Simulation summary

Task: estimate the r2SCAN meta-GGA result for ThIrSi (I41md).
Answer: net magnetic moment μ 0.0 μB per atom

Task: estimate the r²SCAN+rVV10 result for NbRuBi (I4mm) (remark: the magnetic order is undecided).
Answer: net magnetic moment μ 0.1 μB per atom